PET-OMat-S (machine-learned potential) gives orthorhombic As$_4$Mo$_2$TaW (Amm2, No. 38) a volume per atom of 16.7 Å³/atom.